Formula	Symmetry	System	Method	Result
GaFe4Mn	P-1, #2	(100) facet	r²SCAN	electron work function 4.60 eV
ZnSr4	Cmcm, #63	-	r²SCAN	average volume per atom 47.1 A^3/atom
AlSc3	P6_3/mmc, #194	-	r²SCAN	calculated density 3.08 g cm⁻³; energy relative to competing phases -13 meV/atom; cohesive energy (E_coh) 4.21 eV per atom; N(EF) 0.84 per eV per atom
Ti6Ga2N	P4/mmm	-	r²SCAN+DMFT at 600 K with a fixed double counting	magnetic-ion PDOS normalized to the total DOS at the poorer DMFT gap edge (0 when the gap is absent or determined by a wide band) 0.00 %
SrNiO3	Pm-3m	(110) surface	r²SCAN	surface energy σ 0.89 J m⁻²
HfCs2O3	Cmcm, #63	-	G₀W₀@r²SCAN	calculated Eg,dir − Eg (G0W0, no excitonic effects) 0.02 eV
As2Te5	Fdd2	-	HSE06	calculated minimum vertical gap between the valence and conduction bands 1.52 eV
zirconium carbosulfide MAX phase	-	-	r²SCAN	net magnetic moment μ 0.00 μB/atom
ordered AlSb0.5As0.5	I-42d, #122	-	an optimally tuned hybrid (PBE-based, with a spin-orbit correction)	min. direct gap minus Eg (optimally tuned hybrid DFT) 0.00 eV
Ru3CoEr2Ge4	P-4m2, #115	-	r²SCAN	modulus of elasticity in shear 66 GPa; elastic modulus 172 GPa
HgCuSe2	I-42d, #122	-	r²SCAN	compression modulus 62 GPa
chalcopyrite cadmium tin phosphide	I-42d, #122	carriers: electrons	a model fitted to full electron-phonon transport (PBEsol, on bands fitted to HSE06's)	optimized power factor S²σ for electron doping (directional mean, model calibrated on full matrix elements) 19 μW/(cm K²)